Task: estimate the r2SCAN+rVV10 result for the reaction Ru(acac)2(CO)2 → Ru(acac)2(CO)* + CO (Ru(acac)2(CO)2 = bis(acetylacetonato)dicarbonylruthenium) on model SiOCH: methylated a-SiO2, 2.8 Si-CH3 nm⁻², 1.4 OH nm⁻² (surface cell area 1.45 nm²) (remark: one patch of a glass that a learned potential made; the slab may have a lower form).
Answer: Bader charge of the reacting O atom at the transition state -1.67 e, Bader charge of the reacting Ru atom at the transition state 1.39 e and Bader charge of the reacting C atom at the transition state 1.18 e